Simulation summary

DFT (r2SCAN) gives MgNiO6Sn2 in #146 (spins alternating (10-10) planes) a mass per unit volume of 6.180 g/cm^3 and an average nearest-neighbor distance ⟨dNN⟩ of 2.037 angstrom.
DFT-PBEsol gives CoFePd6 in #123 a mass per unit volume of 11.30 g/cm^3, an average nearest-neighbor distance ⟨dNN⟩ of 2.693 angstrom, a unit cell dimension a of 3.810 angstrom, a unit-cell edge length c of 7.630 angstrom and a mean Co-site bond distance (CN = 12) of 2.693 angstrom.